- α-gallium sesquioxide (space group R-3c, #167), Cl dopant on an O site, defects of charge +1 at 1×10²⁰ cm⁻³, no scattering by free electrons or holes, mean over crystal directions: HSE06 (partly with r2SCAN force constants) + T-matrix and Boltzmann transport (remark: the same calculation in r2SCAN missed its lab check on dopants that give free carriers; the defect's scattering is probably a little low) lattice thermal conductivity at 300 K with defect scattering from force-constant changes only 13.4 W/(m K)
- 4H-carborundum, Ta dopant on a C site, 4H, C(k) site, q = +3, off-center Ta (vacancy-interstitial-like), no phonon-carrier scattering, orientational average: PBEsol (partly with r2SCAN force constants) + T-matrix and Boltzmann transport (remark: the same calculation in r2SCAN missed its lab check on dopants that give free carriers; the defect's scattering is probably a little low; rough, as it's largely extrapolated to long waves; from a small supercell, whose images affect the defect strongly) κ_L at 300 K with 1 × 10²¹ defects/cm³ 26.6 W/(m K)
- monoclinic HfO2 (space group P21/c), interstitial As, charge +3, no free-carrier scattering, averaged over directions: HSE06 (partly with r2SCAN force constants) + T-matrix and Boltzmann transport (remark: the same calculation in r2SCAN missed its lab check on dopants that give free carriers; the defect's scattering is probably a little low; the host's anharmonic force constants fit less well than usual) 300 K lattice thermal conductivity at a defect density of 1E17 cm-3 13.0 W/(m K), lattice component of the thermal conductivity at 300 K with 1 × 10¹⁸ defects per cm³ 13.0 W/(m K), k_L (300 K, defect conc. 1e19 cm⁻³) 12.5 W/(m K), κ_ph (T = 300 K, N_def = 1 × 10²⁰ cm⁻³) 9.52 W/(m K), κ_L at 300 K with 1 × 10²¹ defects/cm³ 4.78 W/(m K)
- cassiterite (tin(IV) oxide), Cr dopant on a Sn site, neutral defect with 2 unpaired electrons, directionally averaged: PBEsol (partly with r2SCAN force constants) + T-matrix and Boltzmann transport (remark: the same calculation in r2SCAN missed its lab check; leaves out scattering by the defect's spin or reorientation; sensitive to a small gap between the defect's levels) 300 K lattice thermal conductivity at a defect density of 1E17 cm-3 38.4 W/(m K), lattice component of the thermal conductivity at 300 K with 1 × 10¹⁸ defects per cm³ 38.3 W/(m K), k_L (300 K, defect conc. 1e19 cm⁻³) 37.5 W/(m K), κ_ph (T = 300 K, N_def = 1 × 10²⁰ cm⁻³) 32.0 W/(m K), κ_L at 300 K with 1 × 10²¹ defects/cm³ 17.5 W/(m K)
- zincblende GeSi, interstitial Pt, ordered model, charge q = 0: r2SCAN + T-matrix and Boltzmann transport (remark: this method missed its lab check; may not be converged in the phonon mesh; the real, disordered material conducts heat much less well; rough, as an atom is too loosely held to be harmonic) 300 K lattice thermal conductivity at a defect density of 1E17 cm-3 124 W/(m K), lattice component of the thermal conductivity at 300 K with 1 × 10¹⁸ defects per cm³ 109 W/(m K), k_L (300 K, defect conc. 1e19 cm⁻³) 71.9 W/(m K), κ_ph (T = 300 K, N_def = 1 × 10²⁰ cm⁻³) 27.7 W/(m K)
- diamond cubic Si (space group Fd-3m), S on Si's site, neutral: r2SCAN + T-matrix and Boltzmann transport (remark: this method missed its lab check; rough, as it's largely extrapolated to long waves; rough, as its electronic state depends on the k-points; sensitive to a small gap between the defect's levels) κ_L at 300 K with 1 × 10²¹ defects/cm³ 18.6 W/(m K)
- InAs (indium monoarsenide), Mn dopant on an In site, defect conc. 1E20/cm3, q = -1, 5 unpaired e⁻, excl. free-carrier scattering: r2SCAN + T-matrix and Boltzmann transport (remark: this method missed its lab check on dopants that give free carriers; leaves out scattering by the defect's spin or reorientation; the change in the bonds probably reaches beyond the atoms calculated; the host's gap nearly or wholly closes in this functional) LTC at 300 K with the defect modelled solely by its mass difference ΔM 21.0 W/(m K)
- c-boron nitride, Cu dopant on a B site, charge state -1, 1 unpaired electron, free-carrier scattering neglected: HSE06 (partly with r2SCAN force constants) + T-matrix and Boltzmann transport (remark: the same calculation in r2SCAN missed its lab check on dopants that give free carriers; the defect's scattering is probably a little low; leaves out scattering by the defect's spin or reorientation; rough, as it's largely extrapolated to long waves; rough, as its electronic state depends on the k-points; the force constants are rough) κ_L at 300 K with 1 × 10²¹ defects/cm³ 79.0 W/(m K)
- GaN (gallium mononitride), Ce dopant on a Ga site, defects of charge +1 at 1×10²⁰ cm⁻³, no scattering by free electrons or holes, mean over crystal directions: PBEsol (partly with r2SCAN force constants) + T-matrix and Boltzmann transport (remark: the same calculation in r2SCAN missed its lab check on dopants that give free carriers) LTC at 300 K with the defect modelled solely by its mass difference ΔM 137 W/(m K)
- GaAs (gallium monoarsenide), interstitial Pt, neutral point defects, number density 1·10²⁰ cm⁻³: HSE06 (partly with r2SCAN force constants) + T-matrix and Boltzmann transport (remark: the same calculation in r2SCAN missed its lab check; rough, as an atom is too loosely held to be harmonic) κ_L (300 K, boundary MFP 20 nm) 5.21 W/(m K), κ_L (300 K, boundary MFP 100 nm) 9.19 W/(m K), κ_L (300 K, boundary MFP 1000 nm) 13.3 W/(m K)
- alpha-Al2O3 (space group R-3c), Se on O's site, charge +4, Se relaxed off the site, like an interstitial beside a vacancy, no free-carrier scattering, 1e20 defects/cm³: r2SCAN + T-matrix and Boltzmann transport (remark: this method missed its lab check on dopants that give free carriers; the defect's scattering is probably a little low) κ_lat perpendicular to c at 300 K 22.5 W/(m K), phonon thermal conductivity parallel to the c-axis at T = 300 K 23.5 W/(m K)
- AlN (aluminium nitride), interstitial Au, direction-averaged, defect charge +1, carrier-phonon scattering not included: PBEsol (partly with r2SCAN force constants) + T-matrix and Boltzmann transport (remark: the same calculation in r2SCAN missed its lab check on dopants that give free carriers; the defect's scattering is probably a little low; rough, as an atom is too loosely held to be harmonic) 300 K lattice thermal conductivity at a defect density of 1E17 cm-3 307 W/(m K), lattice component of the thermal conductivity at 300 K with 1 × 10¹⁸ defects per cm³ 287 W/(m K), k_L (300 K, defect conc. 1e19 cm⁻³) 209 W/(m K), κ_ph (T = 300 K, N_def = 1 × 10²⁰ cm⁻³) 75.1 W/(m K)